{"formula": "amorphous SiO₂ with 4.1 OH per 100 Å² of surface", "case": "reaction O-[C4H12NSi]* + HfCl4 → O-HfCl3* + [C4H12NSi]Cl at a full inhibitor layer of bis(dimethylamino)dimethylsilane (bound by SiMe2(NMe2)2 + H* → SiC4H12N* + C2H7N; 2.1 per nm²), less one molecule per cell,, 1.45 nm² cell, gas at 10 Pa", "xc": "transition-state theory on HSE06-D3(BJ)//r2SCAN+rVV10", "remark": "not checked against measurements; one patch of a glass that a learned potential made; the reference layer relaxed to a lower form; the slab has a lower form; with estimated vibrations", "log10 of the net rate per site in s⁻¹ at 150 °C, for this reaction in the absence of competing ones": -9.2, "log10 of the net rate per site in s⁻¹ at 250 °C, for this reaction in the absence of competing ones": -7.1, "log10 of the net rate per site in s⁻¹ at 350 °C, for this reaction in the absence of competing ones": -6.1}
{"formula": "clean TiN(100)", "case": "reaction Mo(PhEt)2 → C16H19Mo* + H* (by C-H scission, on the surface's metal atoms; Mo(PhEt)2 = bis(ethylbenzene)molybdenum), 1.16 nm² cell, gas at 10 Pa", "xc": "transition-state theory on r2SCAN+rVV10", "remark": "this method missed its lab check on sticking probabilities; a structure isn't fully relaxed; assumes that the H is carried off; crowded by its periodic images", "log10 of the net rate per site in s⁻¹ at 150 °C, for this reaction in the absence of competing ones": -0.3, "log10 of the net rate per site in s⁻¹ at 250 °C, for this reaction in the absence of competing ones": -0.3, "log10 of the net rate per site in s⁻¹ at 350 °C, for this reaction in the absence of competing ones": -0.5, "log10 of the net rate per site in s⁻¹ at 450 °C, for this reaction in the absence of competing ones": -0.6}
{"formula": "amorphous Si3N4 with 4.3 NH2 and 4.3 NH per nm², carrying the product of N-H* + Ru(EtCp)2 → N-Ru(EtCp)* + EtCpH", "case": "reaction Ru(EtCp)* + H2 → RuH* + EtCpH, 1.16 nm² cell, gas at 10 Pa", "xc": "transition-state theory on rev-vdW-DF2//r2SCAN+rVV10", "remark": "not checked against measurements; a structure isn't fully relaxed; its edge-sharing tetrahedra may be unusually reactive; one patch of a glass that a learned potential made; the precursor's own reaction is doubtful; the product can fall back, so it assumes a further step that takes 1 s; the slab has a lower form; with estimated vibrations", "log10 of the net rate per site in s⁻¹ at 150 °C, for this reaction in the absence of competing ones": -19.3, "log10 of the net rate per site in s⁻¹ at 250 °C, for this reaction in the absence of competing ones": -17.8, "log10 of the net rate per site in s⁻¹ at 350 °C, for this reaction in the absence of competing ones": -16.8, "log10 of the net rate per site in s⁻¹ at 450 °C, for this reaction in the absence of competing ones": -14.7}
{"formula": "amorphous Al2O3 with 7.2 OH per nm²", "case": "reaction O-H* + MoO2Cl2 → O-MoO2Cl* + HCl at a full inhibitor layer of (dimethylamino)trimethylsilane (bound by SiMe3(NMe2) + H* → SiC3H9* + C2H7N; 2.7 per nm²), less one molecule per cell,, 1.11 nm² cell, gas at 10 Pa", "xc": "transition-state theory on optB88-vdW//r2SCAN+rVV10", "remark": "not checked against measurements; one patch of a glass that a learned potential made; the slab has a lower form; with estimated vibrations", "log10 of the net rate per site in s⁻¹ at 250 °C, for this reaction in the absence of competing ones": 4.2, "log10 of the net rate per site in s⁻¹ at 400 °C, for this reaction in the absence of competing ones": 4.2, "log10 of the net rate per site in s⁻¹ at 550 °C, for this reaction in the absence of competing ones": 4.0}
{"formula": "bare Ru(0001)", "case": "reaction HfCl4 → HfCl3* + Cl* at a full inhibitor layer of butylamine (bound by BuNH2 → C4H10N* + ½ H2; 2.5 per nm²), 1.57 nm² cell, gas at 10 Pa", "xc": "transition-state theory on optB88-vdW//r2SCAN+rVV10", "remark": "not checked against measurements; the inhibitors move aside, over an unknown barrier; with estimated vibrations", "log10 of the net rate per site in s⁻¹ at 150 °C, for this reaction in the absence of competing ones": 4.2, "log10 of the net rate per site in s⁻¹ at 250 °C, for this reaction in the absence of competing ones": 3.2, "log10 of the net rate per site in s⁻¹ at 350 °C, for this reaction in the absence of competing ones": 0.6}
{"formula": "amorphous HfO2 with 6.7 OH per nm²", "case": "reaction O-H* + SiMe2(tBu)(NMe2) → O-SiMe2(tBu)* + HNMe2 (SiMe2(tBu)(NMe2) = (tert-butyl)(dimethylamino)dimethylsilane), 1.19 nm² cell, gas at 10 Pa", "xc": "transition-state theory on HSE06-D3(BJ)//r2SCAN+rVV10", "remark": "r2SCAN+rVV10 missed its lab check on sticking probabilities; one patch of a glass that a learned potential made", "log10 of the net rate per site in s⁻¹ at 150 °C, for this reaction in the absence of competing ones": -7.9, "log10 of the net rate per site in s⁻¹ at 250 °C, for this reaction in the absence of competing ones": -7.1, "log10 of the net rate per site in s⁻¹ at 350 °C, for this reaction in the absence of competing ones": -6.7, "log10 of the net rate per site in s⁻¹ at 450 °C, for this reaction in the absence of competing ones": -6.3}
{"formula": "clean W(110) surface", "case": "reaction HfCp(NMe2)3 → Hf(C5H5)(NMe2)2* + NMe2* (HfCp(NMe2)3 = (cyclopentadienyl)tris(dimethylamido)hafnium) at a full inhibitor layer of 1-hexyne (bound by BuCCH → C6H9* + ½ H2; 5.4 per nm²), 1.48 nm² cell, gas at 10 Pa", "xc": "transition-state theory on r2SCAN+rVV10", "remark": "not checked against measurements; from a constrained structure, not a true saddle; the final products' energy is unknown; with estimated vibrations", "log10 of the net rate per site in s⁻¹ at 150 °C, for this reaction in the absence of competing ones": -117.8, "log10 of the net rate per site in s⁻¹ at 250 °C, for this reaction in the absence of competing ones": -96.7, "log10 of the net rate per site in s⁻¹ at 350 °C, for this reaction in the absence of competing ones": -82.3}